SiHCl adsorbed on the Rh(100) surface by rev-vdW-DF2 (remark: this method missed its lab check) -> formation energy (against SiH4(g), HCl(g) and H2(g)) -2.86 eV
CHOH adsorbed on Ir(111) precovered with 2.9 CH2CHCH2 per nm², 1.03 nm² cell by RPBE//rev-vdW-DF2 (remark: the same calculation in rev-vdW-DF2 missed its lab check on clean surfaces) -> formation energy (against CH4(g), H2O(g) and H2(g)) 2.26 eV, change in adsorption energy from the clean surface (positive if weaker) 0.71 eV